Simulation summary

At the DFT-PBEsol level, Ga3PAsSb (space group P3m1) (-1% uniaxial strain along [0001]) shows a strain-induced change in total energy of 0.991 meV/atom and a σ (uniaxial, tension positive) of -1.238 GPa. At the DFT-PBEsol level, La2STeH2 (space group P-3m1) (+3% uniaxial strain along [1-100]) shows a strain-induced change in total energy of 6.500 meV/atom and a σ (uniaxial, tension positive) of 3.510 GPa. At the PET-OMat-S (machine-learned potential) level, LiAlSiGeO6 (space group P2) (+1% biaxial strain in the (010) plane) shows a strain-induced change in total energy of 0.965 meV/atom and a mean in-plane stress σ∥ (positive = tensile) of 1.116 GPa. At the DFT-HSE06 level, hexagonal close-packed Ru ((0001)-plane biaxial strain: -1.6%) (remark: doubtful) shows a strain-induced change in total energy of 19.02 meV/atom. According to PET-OMAD-S+D3(BJ) (machine-learned potential), monoclinic WMgO₄ (uniaxially strained by -0.75% along [100]) has a strain-induced change in total energy of 0.287 meV/atom and a σ (uniaxial, tension positive) of -1.135 GPa. At the PET-OMat-S (machine-learned potential) level, ZnCd₂SSe₂ (space group Cmc2₁, orthorhombic) (uniaxially strained by -1.2% along [100]) shows a strain-induced change in total energy of 0.648 meV/atom and a σ (uniaxial, tension positive) of -0.654 GPa. According to PET-OMat-S (machine-learned potential), Pt₄Ru₄Mo₄W₃Ta (space group Immm, orthorhombic) ((001) in-plane biaxial strain of -4.5%, no out-of-plane cell relaxation) has a strain-induced change in total energy of 136.5 meV/atom and a mean in-plane stress σ∥ (positive = tensile) of -35.99 GPa. At the DFT-PBEsol level, Na2PtC6N6 (space group P-31m) (+1.5% biaxial strain in the (0001) plane) shows a strain-induced change in total energy of 0.294 meV/atom and a mean in-plane stress σ∥ (positive = tensile) of 0.283 GPa. According to PET-OMat-S (machine-learned potential), YBiO4 (space group I41/amd) (-1.6% biaxial strain in the (001) plane) has a strain-induced change in total energy of 4.524 meV/atom and a mean in-plane stress σ∥ (positive = tensile) of -2.858 GPa. According to MACE-MPA-0+D3(BJ) (machine-learned potential), Ag2CdGeSe3Te (space group Cm) (+0.5% uniaxial strain along [100]) has a strain-induced change in total energy of 0.067 meV/atom and a σ (uniaxial, tension positive) of 0.157 GPa. According to r2SCAN+D3(BJ), ZrTe₅ (space group Cmcm, orthorhombic) (uniaxially strained by -1.5% along [001]) has a strain-induced change in total energy of 1.654 meV/atom and a σ (uniaxial, tension positive) of -1.029 GPa. According to DFT-PBEsol, AuAg₂Pt₃Mg₆Ba₃ (space group Fmm2, orthorhombic) ((010)-plane biaxial strain: -3%) has a strain-induced change in total energy of 12.38 meV/atom and a mean in-plane stress σ∥ (positive = tensile) of -2.834 GPa. According to DFT-r2SCAN, NbAlLu₂O₇ (space group Cm, monoclinic) ((001)-plane biaxial strain: -0.8%) has a strain-induced change in total energy of 1.465 meV/atom and a mean in-plane stress σ∥ (positive = tensile) of -1.725 GPa. According to SevenNet-0 (machine-learned potential), Co4AgRu5 (space group P4/mmm) (+1% uniaxial strain along [100]) has a strain-induced change in total energy of 0.486 meV/atom and a σ (uniaxial, tension positive) of 1.206 GPa. At the PET-OMat-S (machine-learned potential) level, MoNb₂TaC₄ (space group Cm, monoclinic) (applied [100]–[010] shear of +3.6%) shows a strain-induced change in total energy of 9.727 meV/atom and a shear stress σs of 7.646 GPa. At the DFT-PBEsol level, Ga₂In₂P₃Sb (space group Cm, monoclinic) ((010)-plane biaxial strain: -3%) shows a strain-induced change in total energy of 17.68 meV/atom and a mean in-plane stress σ∥ (positive = tensile) of -3.768 GPa. At the r2SCAN+D3(BJ) level, HfTi4S10 (space group P-3m1) (+3% biaxial strain in the (0001) plane) shows a strain-induced change in total energy of 18.18 meV/atom and a mean in-plane stress σ∥ (positive = tensile) of 4.928 GPa. At the CHGNet 0.3.0 (machine-learned potential) level, Tl₃ZnAsSe₄ (space group P1, triclinic) ((001)-plane biaxial strain: +0.5%) (remark: doubtful: it relaxed to a cell whose proportions differ from the given one's by over 8%) shows a strain-induced change in total energy of -0.001 meV/atom and a mean in-plane stress σ∥ (positive = tensile) of 0.052 GPa. According to PET-OMAD-S (machine-learned potential), In₅Ag₈Ni (space group Amm2, orthorhombic) ((001)-plane biaxial strain: -0.5%) has a strain-induced change in total energy of 0.308 meV/atom and a mean in-plane stress σ∥ (positive = tensile) of -0.556 GPa. At the HSEsol level, Cu₂Sr₂O₅ (space group Pbam, orthorhombic) (uniaxially strained by -2.4% along [100]) shows a strain-induced change in total energy of 3.237 meV/atom and a σ (uniaxial, tension positive) of -3.684 GPa. At the DFT-r2SCAN level, Al₅InP₃Sb₃ (space group P3m1, trigonal) ((0001) in-plane biaxial strain of +1.6%, no out-of-plane cell relaxation) shows a strain-induced change in total energy of 6.066 meV/atom and a mean in-plane stress σ∥ (positive = tensile) of 2.315 GPa. According to DFT-PBEsol, half-Heusler BiNiY ((001)-plane biaxial strain: +1%) has a strain-induced change in total energy of 2.630 meV/atom and a mean in-plane stress σ∥ (positive = tensile) of 1.981 GPa. At the SevenNet-l3i5 (machine-learned potential) level, MoCrCN (space group P3m1, trigonal) ((0001)-plane biaxial strain: +1%) shows a strain-induced change in total energy of 3.662 meV/atom and a mean in-plane stress σ∥ (positive = tensile) of 5.929 GPa. According to DFT-PBEsol, Hf₂GaRbO₆ (space group P4/mmm, tetragonal) ((110)-plane biaxial strain: +1.5%) (remark: doubtful: two programs disagree under PBEsol) has a strain-induced change in total energy of 6.205 meV/atom. At the MACE-MPA-0 (machine-learned potential) level, Ni5Ag3In4 (space group P3m1) (+3% uniaxial strain along [11-20]) shows a strain-induced change in total energy of 0.763 meV/atom and a σ (uniaxial, tension positive) of 0.974 GPa. At the DFT-r2SCAN level, Ga₄V₅ (space group I4/mmm, tetragonal) ((001) in-plane biaxial strain of +2.25%, no out-of-plane cell relaxation) (remark: doubtful) shows a strain-induced change in total energy of 12.85 meV/atom. According to DFT-HSE06, Pd₈Mo (space group I4/mmm, tetragonal) ((001)-plane biaxial strain: +0.75%) has a strain-induced change in total energy of 1.109 meV/atom and a mean in-plane stress σ∥ (positive = tensile) of 1.444 GPa. At the SevenNet-l3i5 (machine-learned potential) level, Ni₅PdPtCo (space group P4/mmm, tetragonal) (uniaxially strained by -0.5% along [110]) shows a strain-induced change in total energy of 0.164 meV/atom and a σ (uniaxial, tension positive) of -0.856 GPa. According to DFT-r2SCAN, InPbCsCl₆ (space group P312, trigonal) ((0001)-plane biaxial strain: -1.5%) has a strain-induced change in total energy of 1.360 meV/atom and a mean in-plane stress σ∥ (positive = tensile) of -0.364 GPa. According to SevenNet-0 (machine-learned potential), Sn₂ZrHf₅Ge (space group Amm2, orthorhombic) (ε = +2.4% along [010], all other strain components zero) has a strain-induced change in total energy of 5.552 meV/atom and a σ (uniaxial, tension positive) of 3.364 GPa. At the MACE-MPA-0 (machine-learned potential) level, hafnon (HfSiO₄) ((001)-plane biaxial strain: +1%) shows a strain-induced change in total energy of 2.517 meV/atom and a mean in-plane stress σ∥ (positive = tensile) of 3.546 GPa. At the vdW-DF3-opt2 level, nevskite (BiSe) (applied [11-20]–[0001] shear of +3%) shows a strain-induced change in total energy of 2.266 meV/atom and a shear stress σs of 0.811 GPa.